Computed values

Task: estimate the MS0 result for a neutral missing scandium atom (v_Sc) in Sc₂TeSe in P6̄m2 (supercell size: 36 atoms).
Answer: D(E) averaged from about 0.4 eV below to about 0.4 eV above E_F 0.604 states/eV per atom